C-type yttrium oxide, missing O atom complexed with N on the O site (VO–NO), charge 0, C1 symmetry; r2SCAN; average N–Y bond length over 4 bonds to the defect N 2.250 Å; total spin moment m_spin 1 μB